First-principles data

Q: What does r2SCAN meta-GGA give for an O vacancy (charge +1) in a-InGaZnO (In:Ga:Zn = 2:1:1) (remark: not checked against measurements; a learned potential made the glass; such forms are almost never the stable ones; some sites may ionize in a larger cell)?
A: The standard deviation of the whole ESR pattern from In, Ga and H hyperfine splittings (mean over 24 sites) is 207.9 mT, the standard deviation of the whole ESR pattern from In, Ga and H hyperfine splittings (lowest of 24 sites) is 50.3 mT, the standard deviation of the whole ESR pattern from In, Ga and H hyperfine splittings (highest of 24 sites) is 417.6 mT and the scatter (1σ) of the standard deviation of the whole ESR pattern from In, Ga and H hyperfine splittings (over 24 sites) is 112.4 mT.

Q: What does scalar-relativistic LDA give for a pair of neutral He and N atoms in vacuum (b = 0 trajectory on the lowest electronic state found, as a function of relative translational energy) (remark: not checked against measurements)?
A: The distance of closest approach (at 1 eV) is 1.564 Å, the distance of closest approach (at 3 eV) is 1.093 Å, the distance of closest approach (at 10 eV) is 0.720 Å, the distance of closest approach (at 30 eV) is 0.543 Å, the distance of closest approach (at 100 eV) is 0.3735 Å and the distance of closest approach (at 300 eV) is 0.2343 Å.

Task: estimate the r²SCAN+rVV10//rev-vdW-DF2 result for the dissociation of adsorbed CCHCH2CHCCH2CH2CHO into adsorbed CCHCH2CCCH2CH2CHO and H on Ru(0001) (remark: not checked against measurements).
Answer: reaction energy (each species adsorbed separately) -0.79 eV

Q: What does HSE06 hybrid DFT give for a defect pair of a hafnium-on-indium substitution and a missing oxygen atom in InGaZnO4 in P2/m, #10 (cation-ordered model, In site with 6 nearest-neighbour O averaging 2.19 Å, O site with 1 Ga and 3 In nearest neighbours averaging 2.15 Å, net spin moment 1 μB for charge +2 and 0 μB for charge +1, metastable structure for charge +1) (remark: one charge is never the lowest (negative U); the pair isn't bound at some charges)?
A: The mass-weighted displacement ΔQ between the charge states (+2/+1) is 4.37 amu^½ Å and the largest displacement of an atom between the charge states (+2/+1) is 0.25 Å.

Task: estimate the rev-vdW-DF2//r²SCAN+rVV10 result for the etch step (*Ge)GeCl3 → *GeCl + GeCl2(g) (GeCl2 leaving; once the site has reacted with 2 Cl2) on Si0.5Ge0.5(100)-(2×1) with its dimer atoms each bearing one Cl (one Ge at the site starts with bonds of 2.17, 2.17 and 2.18 Å to Cl and 2.57 Å to another Ge, simulation cell of 1.22 nm²) (remark: not checked against measurements; includes the strain of a crowded layer; one random arrangement of the alloy).
Answer: reaction energy (to the adsorbed products, before desorption) -0.48 eV

Task: estimate the HSE06 hybrid DFT result for a substitutional hydrogen atom in cubic diamond (C) (remark: this method missed its lab check).
Answer: highest stable charge 1 e and lowest stable charge -2 e

Task: estimate the r²SCAN+rVV10 result for (Zn, Zr)-codoped AlN in the rocksalt structure (25% and 25% of cation sites, respectively) (stress-free, Al24Zn12Zr12N48 SQS supercell, one configuration).
Answer: effective coordination number of N 5.5 and mean bond length of N 2.115 Å

Q: What does HSE06-D3(BJ)//r²SCAN+rVV10 give for dichlorobis(cyclopentadienyl)hafnium adsorbed on a full inhibitor layer of acetylacetone (enol) (bound by Hacac + OH* → C5H7O2* + H2O; 3.3 per nm²), less one molecule per cell, on amorphous HfO2 surface with an OH density of 6.7 nm⁻² (simulation cell cross-section 1.19 nm²) (remark: not checked against measurements; one patch of a glass that a learned potential made)?
A: The molecular adsorption energy (negative if bound) is -0.76 eV.

Q: What does ωB97M-V//r²SCAN+rVV10 give for O3 on the α-cristobalite SiO2(101) facet with 4.9 F atoms per nm² (molecular adsorption, coverage 0.61 nm⁻²) (remark: not checked against measurements)?
A: The adsorption energy (negative if bound) is -0.26 eV.

Task: estimate the r²SCAN (VASP) result for Pb_Si at the (0001) I3 (T2) stacking fault in Si in P63/mmc, #194 (q = 0).
Answer: relaxation volume (far from the fault) 13.6 Å³

Q: What does HSE06 on r²SCAN geometries give for an O atom (neighbours Zn at 1.93 Å (which has 4 O), Zn at 1.95 Å (3 O), In at 2.06 Å (4 O); 3.0 Å from the defect) at an O vacancy holding one H (charge -1; as H on metal; the missing O was bonded to 1 In, 1 Ga and 1 Zn; nearest metals Ga at 1.8 Å, Zn at 2.1 Å, In at 2.7 Å, In at 3.0 Å and Zn at 3.0 Å) in a-InGaZnO (In:Ga:Zn = 5:1:6) (remark: such values missed their lab check; a learned potential made the glass; it may ionize in a larger cell; metals trap two of the electrons, and in HSE06 such forms are almost never as stable as charge +1; includes a lasting rearrangement of the glass)?
A: The quadrupole coupling C_Q of ¹⁷O is 3.07 MHz and the field-gradient asymmetry η is 0.86.

Q: What does transition-state theory on optB88-vdW//r²SCAN+rVV10 give for the reaction RuO4 → RuO4* (in which the surface's Si-N bond parts) at a full inhibitor layer of octylphosphonic acid (bound by OctPO3H2 + NH2* → PC8H18O3* + NH3; 4.3 per nm²) on a-Si3N4 with 4.3 NH2/nm² and 4.3 NH/nm² (in-plane cell area 1.16 nm², pressure of the gas 10 Pa) (remark: not checked against measurements; from a constrained structure, not a true saddle; its edge-sharing tetrahedra may be unusually reactive; one patch of a glass that a learned potential made; the final products' energy is unknown; the slab has a lower form; with estimated vibrations)?
A: The log10 of the net rate per site in s⁻¹, ignoring competing reactions (150 °C) is -59.7, the log10 of the net rate per site in s⁻¹, ignoring competing reactions (250 °C) is -48.1 and the log10 of the net rate per site in s⁻¹, ignoring competing reactions (350 °C) is -40.2.

Task: estimate the r²SCAN+rVV10 result for TiO2:La,H (rutile, 2 La_Ti + 2 H_i in 8 f.u.) (lowest-energy configuration found, zero stress, space group P-1, axes of the ideal rutile cell with a ≤ b) (remark: this method missed its lab check; the rutile cell is probably only metastable; the rutile cell is partly reconstructed; functionals disagree on whether it's polar; undoped rutile TiO2 comes out much too soft).
Answer: soft-mode frequency along a 135 cm-1, soft-mode frequency along b 57 cm-1, soft-mode frequency along c 57 cm-1, soft-mode share of the ionic permittivity along a 0.36, soft-mode share of the ionic permittivity along b 0.15 and soft-mode share of the ionic permittivity along c 0.32

Task: estimate the DFT (PBEsol) result for a 5-atom Ir cluster on Mo(110) (lowest form found, unreacted with the surface) (remark: the same calculation in r2SCAN+rVV10 missed its lab check).
Answer: binding energy per atom against isolated adatoms (positive if bound) 0.28 eV, energy to detach one atom as an isolated adatom 0.47 eV, energy per atom relative to the bulk metal -0.04 eV, binding energy per atom against free atoms (positive if bound) 8.42 eV and energy to split into adsorbed clusters of 3 and 2 atoms 0.78 eV

Task: estimate the HSE06 (partly with r²SCAN force constants) + T-matrix and Boltzmann transport result for a sodium-on-silicon substitution in β-SiC (uncharged, 3 unpaired e⁻) (remark: the same calculation in r2SCAN missed its lab check; leaves out scattering by the defect's spin or reorientation; may not be converged in the phonon mesh; the change in the bonds probably reaches beyond the atoms calculated; from a small supercell, whose images affect the defect strongly).
Answer: lattice thermal conductivity at 300 K (1e17 defects/cm³) 538 W/(m K), lattice thermal conductivity at 300 K (1e18 defects/cm³) 516 W/(m K), lattice thermal conductivity at 300 K (1e19 defects/cm³) 414 W/(m K) and lattice thermal conductivity at 300 K (1e20 defects/cm³) 224 W/(m K)

Q: What does PBEsol on HSE06 geometries give for a defect pair of a missing magnesium atom and a missing magnesium atom in MgO in Fm-3m, #225 (charge -2, spin 1, about D2h symmetry, nucleus: Mg with 6 O at 2.01 to 2.16 Å, 2.04 Å from the atom with the most spin, mean of 4 alike) (remark: the isotropic part lacks core polarization)?
A: The isotropic ²⁵Mg hyperfine coupling a is 1.23 MHz and the axial ²⁵Mg hyperfine coupling b (A∥ = a + 2b) is -0.25 MHz.

Task: estimate the RPBE at r²SCAN's lattice result for a defect pair of a gallium-on-aluminum substitution and hydrogen in an interstitial position in sapphire (Al2O3) (charge +1, C1 symmetry, local vibrational mode: the 3rd highest of 3, a bend or wag of H across its bond to O) (remark: may lie within the host's longitudinal optical band).
Answer: harmonic wavenumber 910 cm-1

Task: estimate the r2SCAN meta-GGA result for c-Si (Fd-3m) at a substitutional B doping level of 3.9×10²⁰ cm⁻³ (atomic fraction 0.781%) (neutral dopants in a periodic supercell, undoped r2SCAN lattice parameters, without SOC) (remark: not checked against measurements).
Answer: shift of the valence band edge on doping (aligned at the host's cores) 0.046 eV, spectral weight kept by the valence band edge 99 %, share of the valence band edge on B 1.3 %, shift of the conduction band edge on doping (aligned at the host's cores) 0.035 eV, spectral weight kept by the conduction band edge 100 % and share of the conduction band edge on B 0.3 %

Task: estimate the DD-RSH-CAM result for a hafnium-on-cadmium substitution in hawleyite (CdS) (remark: a further charge may be stable).
Answer: highest stable charge 2 e and lowest stable charge 0.00 e

Task: estimate the a collision-limit estimate on ωB97M(2)//PBE0-D3(BJ) result for the gas-phase reaction LaCl3(PMe3) → LaCl3 + PMe3 (remark: not checked against measurements).
Answer: log10 of an upper bound on the high-pressure rate constant in s⁻¹ (200 °C) 5.4, log10 of an upper bound on the high-pressure rate constant in s⁻¹ (300 °C) 7.7 and log10 of an upper bound on the high-pressure rate constant in s⁻¹ (400 °C) 9.4

Q: What does ωB97M-V//ωB97X-D3(BJ) give for the Bi(SiH3)2 + SiH3 dissociation channel of the isolated Bi(SiH3)3 molecule (remark: not checked against measurements)?
A: The bond dissociation energy at 0 K is 2.32 eV.

Q: What does ωB97X-D3(BJ) give for gaseous Sb(OH)2⁺ (singlet, cation of: dihydroxoantimony)?
A: The shortest Sb-O distance (center to ligand) is 1.867 Å, the longest Sb-O distance (center to ligand) is 1.883 Å and the O-Sb-O angle is 95 degrees.

Q: What does harmonic transition-state theory on r²SCAN+rVV10//rev-vdW-DF2 give for the dissociation of adsorbed WF into adsorbed W and F on W(110) (remark: the same calculation in rev-vdW-DF2 missed its lab check on barriers)?
A: The log10 of the forward rate constant in s⁻¹ (200 °C) is 1.3, the log10 of the forward rate constant in s⁻¹ (300 °C) is 3.2, the log10 of the forward rate constant in s⁻¹ (400 °C) is 4.6 and the log10 of the backward rate constant in s⁻¹ (300 °C, per site at unit coverages) is 9.2.

Task: estimate the r²SCAN+rVV10 result for the reaction O-H* + Si(nPr)(OMe)3 → O-Si(nPr)(OMe)2* + MeOH (Si(nPr)(OMe)3 = trimethoxy(propyl)silane) on amorphous Ta2O5 surface with an OH density of 4.7 nm⁻² (simulation cell cross-section 1.27 nm²) (remark: one patch of a glass that a learned potential made; the saddle may be that of another motion; the slab has a lower form).
Answer: Bader charge of the reacting H atom at the transition state 0.65 e and Bader charge of the reacting Si atom at the transition state 3.21 e

Q: What does PBE0-D3(BJ)//ωB97X-D3(BJ) give for electron-impact dissociative attachment of Si(SiH3)F2 gas forming Si(SiH3)F and F⁻ (remark: not checked against measurements)?
A: The thermochemical threshold energy at 0 K is 2.19 eV.

Task: estimate the RPBE result for Al in Fm-3m, #225 (pure shear stress on the (111) plane in the [1-10] direction).
Answer: true shear stress (at 1.4% shear strain) 0.38 GPa, true shear stress (at 3.5% shear strain) 0.94 GPa, true shear stress (at 7% shear strain) 1.87 GPa, true shear stress (at 10.5% shear strain) 2.59 GPa and true shear stress (at 14% shear strain) 3.09 GPa

Q: What does LAK on r²SCAN geometries give for an O atom (bonded to 4 In at 2.15 to 2.24 Å) in amorphous In-Zn-O with In:Zn = 5:1 (defect-free, melt-quenched sample 1) (remark: such values missed their lab check; a learned potential made the glass)?
A: The quadrupole coupling C_Q of ¹⁷O is 2.71 MHz.

Task: estimate the rev-vdW-DF2 result for Mo(N(CH3)2)2 adsorbed on Si-terminated hexagonal MoSi2(10-11).
Answer: shortest bond from adsorbate Mo to surface Si 2.58 Å, shortest bond from adsorbate Mo to surface Mo 2.59 Å, shortest bond from adsorbate N to surface Si 1.91 Å, longest Mo-N bond length within the adsorbate 2.25 Å and longest C-N bond length within the adsorbate 1.48 Å

Q: What does B3LYP-D4/C-PCM with 12 explicit outer waters give for the aqueous [Zn(C2H4NO2)(H2O)4]⁺ ion (octahedral, singlet, ligand bound by 1 amine N and 1 carboxyl O; ligand, in any protonation state: glycinate)?
A: The mean bond length from Zn to the ligand's carboxyl O is 2.124 Å, the mean bond length from Zn to the ligand's amine N is 2.141 Å, the mean bond length from Zn to water is 2.162 Å, the number of hydrogen bonds donated to the outer waters is 9 and the number of hydrogen bonds accepted from the outer waters is 5.

Q: What does ωB97X-D3(BJ) give for the pre-reactive complex for the oxidative addition reaction RhCl(PF3) + CH3CH2I → Rh(C2H5)ClI(PF3) in the gas phase (multiplicity = 3)?
A: The entropy at 298 K and 1 bar relative to the separated reactants is -153.1 J/(mol K), the total Hirshfeld charge on the first reactant's atoms is -0.20 e and the net spin population on the first reactant's atoms is 1.87.

Q: What does ωB97X-D3(BJ) give for gaseous Ga(C5Me5)Me2⁺ (doublet, rearranged, cation of: dimethyl(pentamethylcyclopentadienyl)gallium)?
A: The shortest Ga-C distance is 1.942 Å.

Q: What does TASK give for O-deficient site (V_O) with 2 H added, close to the a-HfO2/a-InGaZnO4 interface (6.3 Å into the a-InGaZnO4 from interface 1) (remark: one site in one model; the glass itself may hold the carrier; the passivant doesn't stay bonded at the defect; a nearby site is lower; a lower state of another sort isn't counted; includes a wider rearrangement of the stack; the same calculation in HSE06 missed its lab check)?
A: The transition level above valence band of amorphous InGaZnO4 (+4/+2) is 1.83 eV.